Simulation summary

Compound & Symmetry & System & Functional & Remark & Result \\
\hline
gas-phase reaction Ru(C6H6) + Si(OH)3(Si(OH)3) → Ru(Si(OH)3)2(C6H6) & - & second reactant: a molecular model of an oxygen vacancy, which is an Si-Si bond; surface modeled: silica & ωB97M-V//ωB97X-D3(BJ) (ωB97X-V for some structures) & not checked against measurements; the new group bends back onto the metal, which a surface may not allow & enthalpy of reaction at 298 K -284.3 kJ mol⁻¹; molar Gibbs energy change on reaction at 100 °C and a pressure of 1 bar -204.0 kJ mol⁻¹; molar Gibbs energy change on reaction at 200 °C and a pressure of 1 bar -181.9 kJ mol⁻¹; molar Gibbs energy change on reaction at 300 °C and a pressure of 1 bar -159.9 kJ mol⁻¹; molar Gibbs energy change on reaction at 400 °C and a pressure of 1 bar -138.0 kJ mol⁻¹ \\
freestanding ZrO₂ membrane with (100) faces and 6 cation layers, derived from the polar oIII polymorph (Pca2_1) & - & polar axis: c, surface substitution: O by NH, 2 per face, cell area: 26 Å² & r2SCAN+rVV10 & not checked against measurements & layer-averaged cation Bader charge (cation layer 1 from the surface, mean of top and bottom) 2.52 e; layer-averaged cation Bader charge (cation layer 2 from the surface, mean of top and bottom) 2.65 e; layer-averaged cation Bader charge (cation layer 3 from the surface, mean of top and bottom) 2.68 e \\
Si-N bond breaking by H2O (H₃PO₄-assisted, aqueous, Si3N4 cluster model Si(NH₂)(OH)₂-NHSiH₃) & - & 3 additional explicit H₂O, etchant at 1 mol L⁻¹, associative reaction path & ωB97M-V/SMD//B3LYP-D4 & this method missed its lab check & Gibbs energy of the third reaction intermediate (adduct) minus the summed Gibbs energies of the individual reactants at 25 °C -25.3 kJ mol⁻¹; free energy of the Si–N bond-breaking transition state TS4 relative to the isolated reactants at 25 °C -7.4 kJ mol⁻¹; Gibbs free energy change from the separated reactants to the product complex at 25 °C -49.3 kJ mol⁻¹ \\
ordered Hf₀.₅Zr₀.₅O₂ & Pc, #7 & F-on-O substitution, polar orthorhombic phase, Hf and Zr in alternate (001) planes, charge 0, spin 1/2, on the O site with 1 Hf and 2 Zr at a mean 2.11 Å, about C1 symmetry, nucleus: Hf with 7 O at 2.06 to 2.23 Å, 3.38 Å from the atom with the most spin & HSE06 hybrid DFT & hardly checked against measurements for such a metal; the isotropic part lacks core polarization & isotropic hyperfine coupling constant of ¹⁷⁷Hf 27.2 MHz; ¹⁷⁷Hf dipolar HFC A_dip (A∥ = A_iso + 2A_dip) -0.83 MHz \\
isolated Ir adatom on strained Cu(111) (in-plane ε_xx = ε_yy = −1.5%) & - & - & DFT (PBEsol) & the same calculation in r2SCAN+rVV10 missed its lab check on metal adatoms & energy change on adsorbing an isolated atom on the surface (negative if bound) -4.886 eV \\
3-layer stack of H-MoTe2 in AbA BcB AbA stacking & - & stacking read from the bottom up, capitals denote anions, electrostatically doped in a symmetric double-gate geometry, carrier temperature 300 K, ions clamped & DFT-LDA & not checked against measurements; rough if the carriers fill a light pocket & Fermi level (VBM set to zero) when doped with 3×10¹³ holes per square centimetre 1 meV; Fermi level (VBM set to zero) when doped with 1×10¹³ holes per square centimetre 31 meV; Fermi level (VBM set to zero) when doped with 0.3×10¹³ holes per square centimetre 63 meV; μ − E_CBM at an areal electron density of 0.3×10¹³ cm⁻² -70 meV; μ − E_CBM at an areal electron density of 1×10¹³ cm⁻² -37 meV; μ − E_CBM at an areal electron density of 3×10¹³ cm⁻² -3 meV \\
NCCN(a) → CCN(a) + N(a) on the Ir(211) facet & - & - & optB88-vdW//rev-vdW-DF2 & the same calculation in rev-vdW-DF2 missed its lab check & activation energy (E_a) relative to the adsorbed reactant state 0.52 eV \\
splitting of chemisorbed SiH₂Br into adsorbed SiHBr and a hydrogen adatom on Si-terminated TaSi₂(101̄2) & - & - & r2SCAN+rVV10//rev-vdW-DF2 & not checked against measurements; the surface itself rearranges & energy change of the surface reaction, each species adsorbed on its own -0.37 eV \\
H_i defect in amorphous In-Ga-Zn oxide, cation ratio In:Ga:Zn = 2:1:1 & - & H attached to In (1.75 Å) and a second In (2.08 Å), 2.25 Å from the closest O, charge state q = -1 & r2SCAN meta-GGA & a learned potential made the glass; this method's wavenumbers just missed their lab check & top harmonic frequency among the H vibrations 1758 cm^-1; Bader net charge on hydrogen -0.42 e \\
AbbA CbA-stacked antiparallel heterobilayer of HfSe₂ on GaSe & - & stacking notation starts at the bottom, capitals mark anions, common in-plane lattice imposed on the layers & optB86b-vdW & not checked against measurements & absolute VBM position (referenced to the vacuum above) -5.701 eV; conduction band minimum relative to the top vacuum level -5.143 eV \\
methylated amorphous SiO₂ with 2.8 Si-CH₃/nm² and 1.4 OH/nm² (model of SiOCH) & - & reaction O-H* + Ru(tmm)(CO)3 → O-Ru(CO)3(tmm·H)* (Ru(tmm)(CO)3 = tricarbonyl(trimethylenemethane)ruthenium) at a full inhibitor layer of benzoic acid (bound by PhCOOH + OH* → C7H5O2* + H2O; 0.7 per nm²), A = 1.45 nm² per cell & HSE06-D3(BJ)//r2SCAN+rVV10 & not checked against measurements; one patch of a glass that a learned potential made; the slab may have a lower form & ΔE‡ relative to the separated reactants 1.33 eV; E_a from the adsorbed state 2.01 eV; change in transition-state energy on inhibition, inhibited minus uninhibited, most favourable site on each surface 0.89 eV; energy of the adsorbed products relative to the separated reactants 0.42 eV \\
Ta vacancy in a stack of amorphous Al2O3 between TaN(001) electrodes with 4.8 more O per nm² & - & topmost electrode plane facing the oxide at interface 1, 5 N + 1 O ligands, N_s = 8.0×10¹³ cm⁻² & HSE06 hybrid DFT & one site in one model; only its sign was checked against measurements & ΔΦ_e, positive for increasing effective work function 0.23 eV \\
Si(100)-(2×1), with one H on each dimer atom, carrying the product of Si-H* + RuCpEt(CO)2 → Si-RuEt(CO)2* + CpH & - & H2 adsorbed, 1.18 nm² cell & transition-state theory on rev-vdW-DF2//r2SCAN+rVV10 & not checked against measurements; includes a rearrangement of the surface & Arrhenius activation energy E_a,des for desorption of the intact molecule, T = 250 °C 0.63 eV; log10(k_des/s⁻¹) for molecular desorption at 150 °C 7.9; log10(k_des/s⁻¹) for molecular desorption at 250 °C 9.3; log10(k_des/s⁻¹) for molecular desorption at 350 °C 10.3; log10(k_des/s⁻¹) for molecular desorption at 450 °C 11.0 \\
β-gallium oxide & - & Te-on-O substitution, O site with 3 Ga ligands, mean bond length 1.91 Å, net spin moment 0 μB when the charge is +4 and 1 μB when it is +3 & DD-r2SCAN & the same atoms are lower as another defect; a lower electronic state was found; one charge is never the lowest (negative U); an unsure charge correction; from an extrapolated curve; such values missed their lab check & Franck–Condon shift d_FC in charge state +3, from the geometry of charge state +4 2.22 eV \\
non-crystalline In–Ga–Zn oxide with [In]:[Ga]:[Zn] = 4:2:3 & - & Ga atom (bonded to 5 O; 3.56 Å from the defect) at an O vacancy holding two H (charge 0; as two H on metals; the missing O was bonded to 4 In; nearest metals In at 2.1 Å, In at 2.2 Å, In at 2.6 Å, In at 2.6 Å and In at 3.3 Å) & HSE06 on r2SCAN geometries & such values missed their lab check; a learned potential made the glass & NQCC C_Q for Ga-71 16.4 MHz \\
zinc-blende SiGe & F-43m & Pt on Si's site, an ordered alloy, net spin 2 μB at charge 0 and 1 μB at charge -1 & DD-r2SCAN & the same atoms are lower as another defect; the spin is unsure & (0/−) CTL above the VBM 0.68 eV; (0/−) CTL below the CBM 0.42 eV \\
LaAl₂Ge₂ & P3̄m1, #164 & relaxed using the r2SCAN functional & r2SCAN+SOC & - & mean Fermi velocity v_F 7.23 ×10⁵ m/s \\
H-terminated Ru(0001) with one H atom in every fcc hollow & - & reaction Ru(EtCp)2 → C14H17Ru* + H* (by C-H scission; Ru(EtCp)2 = bis(ethylcyclopentadienyl)ruthenium), A = 1.01 nm² per cell & rev-vdW-DF2//r2SCAN+rVV10 & not checked against measurements & energy of the adsorbed products relative to the separated reactants 0.82 eV \\
the aqueous cleavage of the Si-Si bond of Si(BH3⁻)(SiH3)(OH)-SiH3 (a cluster model of silicon with boron) by HF & - & 3 further explicit waters, etchant at 1 mol/L, direct path with no adduct & LC-ωPBE-D3(BJ)/SMD//B3LYP-D4 & this method missed its lab check; in ωB97M-V/SMD it lies below a neighboring minimum, so is no barrier from that side & free energy of the second transition state (2 hydrogen transfers) with respect to the isolated reactants at 25 °C 72.3 kJ mol⁻¹ \\
H_i in a-In-Ga-O (In:Ga = 1:1) & - & 180-atom supercell, sample 7, E_F at the CBM, referenced to ½H₂ & HSE06 hybrid DFT & a learned potential made the glass; the activation energy is too high, to judge by measurements & E_f + E_m (lowest formation energy, long-range migration barrier), q = +1 0.36 eV \\
polar orthorhombic (Pca21) HfO2 with Mg on 3.12% of the cation sites and compensating vacancies on 1.56% of the O sites & - & (111) film at +2% biaxial strain, one quasi-random Hf31MgO63 cell, single domain, axis 1 the long one and 3 along the polarization as counted from fluorite & DFT (PBEsol) & not checked against measurements & C44 76 GPa; C55 63 GPa; C66 103 GPa \\
a shorted capacitor of polar (Pca21) Hf0.5Zr0.5O2 (001) between N-ended MoN(0001) electrodes & - & 8 cation planes thick, ordered alloy, NiAs-type MoN strained to fit the film, abrupt single-domain model, polarization counted from cubic fluorite, at the interface that the polarization points toward & r2SCAN+rVV10 & not checked against measurements; the electrode is strained by up to 8.1%; an electrode reconstructed & density of atomic contacts across the interface between film-side Hf and electrode-side N 11.4 per nm²; closest Hf(film)···N(electrode) contact 2.20 Å; average Hf(film)–N(electrode) contact distance 2.46 Å; density of atomic contacts across the interface between film-side Hf and electrode-side Mo 7.6 per nm²; closest Hf(film)···Mo(electrode) contact 3.16 Å; average Hf(film)–Mo(electrode) contact distance 3.53 Å \\
InGaZnO4 & P2/m & interstitial Ga, with its cations ordered, in its lowest form at each charge & r2SCAN meta-GGA & the same atoms are lower as another defect; not checked against measurements & lowest principal value of the elastic dipole tensor for q = +1, E_F = E_VBM (positive = expansive) 18.5 eV; second-largest principal value of the elastic dipole tensor P_ij at q = +1 with the Fermi level at the valence band edge (positive sign for expansion) 19.8 eV; largest eigenvalue of the defect force-dipole tensor at charge +1, with the Fermi level at the valence band edge (positive when the defect expands the lattice) 37.6 eV \\
dissociative attachment (e + RhH → Rh⁻ + H, gas phase) & - & - & ωB97M-V//ωB97X-D3(BJ) & not checked against measurements; an atom's spin-orbit lowering may be too small & thermochemical onset at 0 K 1.98 eV \\
gas-phase dissociative electron attachment e⁻ + Mo(iPrCp)H → MoH + iPrCp⁻ & - & - & B2GP-PLYP-D3(BJ)//ωB97X-D3(BJ) & not checked against measurements; a ground state's spin is unsure & thermochemical onset at 0 K 1.61 eV \\
wurtzite ZnO with Mg on 25% of the cation sites, with the dopants filling adjacent basal planes in turn & - & stress-free, Zn36Mg12O48 cell, lowest unconstrained path found for polarization reversal in 48 formula units & HSE06 on r2SCAN+rVV10 geometries & not checked against measurements & energy barrier for polarization reversal 53.3 meV per formula unit \\
4H-silicon carbide & - & defect pair of a Be-on-Si substitution and interstitial O, 4H polytype, charge -2, Cs symmetry, local vibrational mode: the 3rd highest of 5, mostly of atoms other than the defect's O and Be, in a phonon gap & RPBE at r2SCAN's lattice & its lab check passed, but had no case like this & harmonic vibrational frequency 692 cm^-1 \\
bare Ge(111)-(2×2) surface with adatoms & - & neutral C atom on Ge's site, A = 1.66 nm² per surface cell & HSE06-D3(BJ)//r2SCAN+rVV10 & r2SCAN+rVV10 missed its lab check & segregation energy from the sixth atomic layer to an adatom's place (negative if favourable) 1.37 eV; segregation energy from the sixth atomic layer to the top atomic layer (a site that bears an adatom) (negative if favourable) 0.57 eV; segregation energy from the sixth atomic layer to the top atomic layer (a threefold site) (negative if favourable) -0.15 eV; 6th-to-2nd-layer segregation energy, negative when segregation is favoured -0.48 eV; total-energy difference E_3rd layer − E_6th layer -0.14 eV \\
breaking of the Ge-Si bond in a cluster model of SiGe, Ge(SiH₃)(OH)₂-SiH₃, on reaction with HF₂⁻ in the aqueous phase & - & no further explicit waters, etchant at 1 mol/L, associative path & r2SCAN-D4/SMD//B3LYP-D4 & this method missed its lab check; with so few waters the separated reactants lie too high, so the etchant seems too reactive & Gibbs free energy change from the separated reactants to the product complex at 25 °C -40.7 kJ mol⁻¹ \\
aqueous cleavage of the Si-C bond of Si(OH)3-C≡CH (a cluster model of a low-k film, as made or after a plasma) by F⁻ & - & 3 additional explicit H₂O, etchant at 1 mol L⁻¹, associative reaction path & DLPNO-CCSD(T)/CBS//B3LYP-D4 plus ωB97M-V/SMD solvation & this method missed its lab check; B3LYP-D4 and ωB97M-V disagree, so the saddle may be misplaced & free energy of activation ΔG_act (25 °C, max. rise from reactants or any prior minimum) 53.5 kJ mol⁻¹; log10(k_Eyring/s⁻¹) per bond at 25 °C with 1 mol/L etchant 3.4 \\
gas-phase ion-pair formation e⁻ + MoCpH(CO)2 → MoH(CO)2⁺ + Cp⁻ + e⁻ & - & - & B2GP-PLYP-D3(BJ)//ωB97X-D3(BJ) & not checked against measurements; a ground state's spin is unsure & thermochemical onset at 0 K 10.35 eV \\
electron-impact dissociative attachment of CoBr₂ gas forming CoBr and Br⁻ & - & - & r2SCAN-D4//ωB97X-D3(BJ) & not checked against measurements & thermochemical onset at 0 K 0.42 eV \\